At the r²SCAN level, Al at the Σ9 (114)[1-10] symmetric tilt grain boundary in bcc Mo (substituting for Mo 2.6 Å from the boundary plane, one solute atom per 0.84 nm²) (remark: this method missed its lab check) shows a ΔE_seg (bulk Mo substitutional reference, negative = exothermic segregation) of -0.03 eV.
According to ωB97X-D3(BJ), gaseous BCl2(OMe)⁺ (doublet, cation of: dichloro(methoxy)borane) has a B–Cl distance (center to ligand) of 1.784 Å, a distance between the boron and oxygen atoms of 1.280 Å, an angle Cl-B-Cl of 94 degrees, a narrowest Cl–B–O angle of 130 degrees and a widest angle at boron between B–Cl and B–O bonds of 136 degrees.
According to r2SCAN-D4//PBE0-D3(BJ), the gas-phase reaction Mo(acac)3 + NH3 → Mo(NH2)(acac)2 + Hacac (acac: acetylacetonato) (remark: not checked against measurements; the saddle lies below the separated products; the barrier from the reactants' complex may be much higher) has a ΔH^‡ at 298 K for one step, referenced to isolated reactants of 136.3 kJ/mol.
According to PBEsol (partly with r2SCAN force constants) + T-matrix and Boltzmann transport, the nickel interstitial (Niᵢ) in alpha-aluminum(III) oxide (isotropic average, defect density 1e20 cm-3, +2 charge state, 2 unpaired spins, electron-phonon scattering not included) (remark: the same calculation in r2SCAN missed its lab check on dopants that give free carriers; the defect's scattering is probably a little low; leaves out scattering by the defect's spin or reorientation) has a 300 K lattice thermal conductivity with phonon MFPs boundary-limited to 20 nm of 10.2 W m-1 K-1, a 300 K lattice thermal conductivity with phonon MFPs boundary-limited to 100 nm of 16.0 W m-1 K-1 and a 300 K lattice thermal conductivity with phonon MFPs boundary-limited to 1000 nm of 23.5 W m-1 K-1.
At the ωB97M-V/SMD//B3LYP-D4 with no outer waters level, the aqueous conversion of [CrO2Cl2(H2O)2] (distorted octahedral, singlet) to [CrO2Cl2] (tetrahedral, singlet) (stoichiometry completed with H₂O(l)) (remark: not checked against measurements) shows a standard Gibbs free energy change at 25 °C of -17.6 kJ/mol.
At the HSE06 on r2SCAN+rVV10 geometries level, HfO₂:(La,Nb) in the polar Pca2₁ phase, on 6.25% and 6.25% of cation sites respectively (zero stress, single Hf₂₈La₂Nb₂O₆₄ SQS, lowest-energy unconstrained switching path found, 32 f.u. reversed) (remark: not checked against measurements) shows an energy barrier for polarization reversal of 36.7 meV per formula unit.
At the r2SCAN ΔSCF on r2SCAN+rVV10 geometries level, a surface O atom (bonded to 2 H and Zn; donating an H bond to O, donating an H bond to S; 0.6 Å above the adsorbate-free surface's top heavy atom) beside reacted H2S (split into SH (on Zn) and H (on O)) on hydroxyl-covered wurtzite-type ZnO(0001) bearing 5.6 bridge-bonded OH groups per square nanometer (surface concentration Γ = 0.92 nm⁻²) (remark: its lab check passed, but had no case like this; the slab has an unscreened polarization field; other products may be lower) shows a final-state term of ΔEB(O 1s) relative to the substrate peak of 1.65 eV.
At the PBEsol on r2SCAN geometries level, Al on Mo's site in MoP (P-6m2) (rich limits set by the pure elements or spontaneous vacancies, ignoring other compounds) (remark: not checked against measurements) shows a solution energy of Al under Mo-rich conditions, relative to bulk Al of 2.37 eV and a solution energy of Al under P-rich conditions, relative to bulk Al of 0.84 eV.
At the r2SCAN+rVV10 level, Co(CO)₃(NO) adsorbed on the Ru(0001)(2×2)-O surface with O in hcp hollows at 1/4 ML (not dissociated, surface concentration 0.99E14 cm-2) (remark: not checked against measurements) shows an adsorption energy, negative when adsorption is favourable of -3.55 eV.
According to r²SCAN, a boron-for-magnesium substitution (BMg) in MgO (magnesium monoxide) (No. 225) (q = +1, with off-site relaxation of the boron atom) has an on-site spring constant k_min of boron in the most compliant direction of 16.6 eV/Å², an on-site IFC of B (intermediate axis) of 41.2 eV/Å² and an on-site force constant of B along the stiffest direction of 41.2 eV/Å².
At the r2SCAN+rVV10//rev-vdW-DF2 level, SiF on Si-terminated CoSi₂(111) (remark: the same calculation in rev-vdW-DF2 missed its lab check) shows a formation energy taking HF(g), SiH₄(g) and H₂(g) as reference states of -2.09 eV.
According to r2SCAN on HSE06 geometries, a hydrogen–lanthanum defect pair (Hᵢ–La(Hf)) in monoclinic hafnium(IV) oxide (No. 14) (charge +1, spin 1/2, about C1 symmetry, nucleus: Hf with 7 O at 2.00 to 2.32 Å, 2.1 Å from the atom with the most spin) has a net spin within the atom's Voronoi cell of -0.012 electrons.
According to r²SCAN, a Zn atom (bonded to 4 O at 1.94 to 2.08 Å) in amorphous InGaZnO4 (cooled at 3 K/ps) (defect-free, quenched sample 7) (remark: such values missed their lab check; a learned potential made the glass) has a zinc-67 quadrupolar coupling C_Q of 22.8 MHz and a quadrupole asymmetry parameter η of 0.12.
According to ωB97X-D3(BJ), the gas-phase reaction Ru(C2H5)Cp(CO)2 + Si(NH2)4 → Ru(NHSi(NH2)3)Cp(CO)2 + C2H6 (second reactant: a molecular model of an amino group; surface modeled: silicon nitride) has a Ru–C interatomic distance for the bond that reacts in the first reactant of 2.13 Å, a Mayer bond order of the reacting Ru-C bond in the first reactant of 0.91, a Hirshfeld partial charge on the Ru atom of the first reactant of 0.33 e, a separation between the H and N atoms of the second reactant's reacting bond of 1.01 Å and a Mayer bond index for the H-N bond that reacts in the second reactant of 0.95.
According to rev-vdW-DF2 on r2SCAN+rVV10 geometries, the reaction Si-N + CH3OH → Si-OCH3 + H-N of one molecule with one Si-N bond in hydrogenated amorphous silicon nitride (a-SiN:H, 20 at.% H, Si₄₄N₆₂H₂₆ supercell) (averaged over 3 representative bonds) (remark: barely checked against measurements; the glass is a bond-switching model; probably about 0.2 eV too low, to judge by coupled cluster on molecules; many such bonds gave no path; at some sites the attacked bond doesn't fully break; a higher saddle may lie on the way; at some sites it includes a lasting rearrangement of the glass) has an energy of the activated complex relative to the free gas and the bare glass of 2.87 eV.
According to r2SCAN+rVV10, the band of the antisymmetric C-H stretch of CH3 bonded to Si (2 modes per cell) at the reacting site after the step SiH3CH3(g) → SiH2CH3* + H* (at the two atoms of one dimer (bare Si and bare Si)) on clean Si(001)-2×1 (2.4 nm² cell) (remark: the product may have lower forms) has a min. harmonic freq. in the band of 3102 cm-1 and a harmonic wave number of the uppermost mode in the band of 3111 cm-1.
According to r2SCAN+rVV10, the ligand transfer F* + AlH(CH3)2 → H* + AlF(CH3)2, which hands H to a top Zr atom (originally bonded to 6 F) on β-ZrF₄ (100) facet (1.54 nm² supercell) (remark: not checked against measurements) has an E_ads before reaction (negative = bound) of -1.84 eV, a reaction energy from the separated reactants to the separated products of 0.51 eV, an energy of reaction from the isolated reactants to the adsorbed products, without desorption of -1.57 eV and an E_des of the gaseous product of 2.09 eV.
According to transition-state theory on optB88-vdW//r2SCAN+rVV10, pyrrole adsorbed on clean W(110) (1.13 nm² surface unit cell, gas-phase pressure of 10 Pa) (remark: not checked against measurements) has a log10 θeq of the intact molecule at 250 °C, neglecting reactions of 0.0.
At the DD-RSH-CAM level, the phosphorus interstitial (Pᵢ) in GeAsSe (No. 52) (remark: a lower state may be missing; a charge may not be stable; this method missed its lab check on levels) shows an E_ZPL (electron capture, initial charge 0) of 1.34 eV, a structural relaxation energy after a defect of charge 0 captures an electron of 0.25 eV, a ⟨ħω⟩ (e⁻ capture, initial q = 0) of 18 meV, a lower bound on the HR factor for electron capture at charge 0 of 13.9, a configuration-coordinate crossing-point barrier for electron capture by the 0 charge state of 1.15 eV and an emission peak energy for radiative electron capture in charge state 0 of 1.08 eV.
At the r2SCAN+rVV10 level, one Al atom on free-standing monolayer 1T-PtS2 with one S vacancy in the upper face (remark: this method missed its lab check; may not be converged) shows an energy of the transition state for crossing the sheet, with the free atom as zero of -1.96 eV, an energy relative to bulk Al at the transition state for passing through of 1.77 eV and a transition-state energy for passing through the sheet, relative to an adatom on the pristine sheet of -0.12 eV.
At the LAK + Boltzmann transport with a constant mean free path level, body-centered cubic elemental sodium (r2SCAN-optimized geometry) (remark: not checked against measurements) shows a transverse orbital magnetoresistance Δρ/ρ at Bλ = 100 T nm (averaged over three axes) of 0.00 %, a transverse orbital magnetoresistance Δρ/ρ at Bλ = 1000 T nm (averaged over three axes) of 0.001 %, a three-axis-averaged longitudinal orbital magnetoresistance at Bλ = 100 T·nm of 0.00 % and a three-axis-averaged longitudinal orbital magnetoresistance at Bλ = 1000 T·nm of 0.00 %.
According to rev-vdW-DF2, CO* on the Mo/N-terminated β-Mo₂N(001) surface has a shortest adsorbate-to-substrate C–Mo bond distance of 2.18 Å, a shortest adsorbate-to-substrate O–Mo bond distance of 2.35 Å and a C–O bond length in the adsorbate of 1.28 Å.
According to rev-vdW-DF2, the reaction SiCl2* → SiCl* + Cl* on Si-terminated tetragonal MoSi2(112) has a chlorine-silicon distance in the activated complex (bond being broken) of 2.32 Å, a magnitude of the imaginary frequency at the transition state in the rigid-slab approximation of 59 cm-1, a q_Bader(ads) at the TS of -0.40 e and a zero-point energy correction to the forward activation energy of -0.02 eV.
According to ωB97X-D3(BJ), the ligand-exchange channel of the gas-phase IrF₆ + SiH₃N(CH₃)₂ reaction leading to Ir(N(CH₃)₂)F₅ + SiH₃F has an Ir–F interatomic distance for the bond that reacts in the first reactant of 1.83 Å, a Mayer bond order of the reacting Ir-F bond in the first reactant of 0.96, a Hirshfeld partial charge on the Ir atom of the first reactant of 0.87 e, a separation between the Si and N atoms of the second reactant's reacting bond of 1.72 Å, a Mayer bond index for the Si-N bond that reacts in the second reactant of 1.11 and a Hirshfeld atomic charge q(Si) in the second reactant of 0.34 e.